Simulation summary

the gas-phase dissociation P(NEt2)2(OH) → P(NEt2)2 + OH / ωB97M-V//ωB97X-D3(BJ) (remark: not checked against measurements) / bond strength (BDE, 0 K) 4.17 eV
gas-phase dissociation GaCl2(hfac) → GaCl(hfac) + Cl, hfac: hexafluoroacetylacetonato / PBE0-D3(BJ)//ωB97X-D3(BJ) (remark: not checked against measurements) / bond strength (BDE, 0 K) 4.33 eV
gas-phase dissociation BCl2(hfac) → BCl(hfac) + Cl, hfac: hexafluoroacetylacetonato / ωB97M-V//ωB97X-D3(BJ) (remark: not checked against measurements) / bond strength (BDE, 0 K) 2.61 eV
gas-phase dissociation SbMe2(OiPr) → SbMe(OiPr) + CH3 / ωB97M-V//ωB97X-D3(BJ) (remark: not checked against measurements) / bond strength (BDE, 0 K) 2.51 eV
THF-ligated MoO₂Cl₂ losing atomic Cl in the gas phase to form MoO₂Cl(thf), thf: tetrahydrofuran / ωB97M-V//ωB97X-D3(BJ) (remark: not checked against measurements) / bond strength (BDE, 0 K) 3.26 eV
gas-phase dissociation SiF3(NHtBu) → SiF2(NHtBu) + F / CCSD(T)//ωB97X-D3(BJ) (remark: not checked against measurements) / bond strength (BDE, 0 K) 7.10 eV
gas-phase dissociation Nb(SiMe3)F4 → Nb(SiMe3)F3 + F / PBE0-D3(BJ)//ωB97X-D3(BJ) (remark: not checked against measurements) / bond strength (BDE, 0 K) 5.24 eV
gas-phase dissociation SiMe3(CF3) → SiMe3 + CF3 / CCSD(T)//ωB97X-D3(BJ) (remark: not checked against measurements) / bond strength (BDE, 0 K) 4.05 eV
gas-phase dissociation LaH(NMe2)2 → La(NMe2)2 + H / ωB97M-V//ωB97X-D3(BJ) (remark: not checked against measurements) / bond strength (BDE, 0 K) 3.01 eV
gas-phase dissociation Hf(OMe)4(SMe2) → Hf(OMe)4 + Me2S / PBE0-D3(BJ)//ωB97X-D3(BJ) (remark: not checked against measurements) / bond strength (BDE, 0 K) 0.40 eV
the gas-phase dissociation YCl2(NHtBu) → YCl(NHtBu) + Cl / r2SCAN-D4//ωB97X-D3(BJ) (remark: not checked against measurements) / bond strength (BDE, 0 K) 5.40 eV
Cr(C₆H₆)(CO)₃(g) dissociating to Cr(C₆H₆)(CO)₂(g) and CO(g) / PBE0-D3(BJ)//ωB97X-D3(BJ) (remark: not checked against measurements; the double hybrid and the other functionals disagree; a ground state's spin is unsure) / bond strength (BDE, 0 K) 2.00 eV
the gas-phase dissociation AsMe2Ph → AsMePh + CH3 / CCSD(T)//ωB97X-D3(BJ) (remark: not checked against measurements) / bond strength (BDE, 0 K) 2.66 eV
gas-phase dissociation Co(CO)2(NO)(py) → Co(CO)(NO)(py) + CO, py: pyridine / r2SCAN-D4//ωB97X-D3(BJ) (remark: not checked against measurements) / bond strength (BDE, 0 K) 1.67 eV
gas-phase dissociation BH(tBu)2 → BH(tBu) + tBu / CCSD(T)//ωB97X-D3(BJ) (remark: not checked against measurements) / bond strength (BDE, 0 K) 4.02 eV
the gas-phase dissociation MgCp(OtBu) → MgCp + OtBu / PBE0-D3(BJ)//ωB97X-D3(BJ) (remark: not checked against measurements) / bond strength (BDE, 0 K) 3.90 eV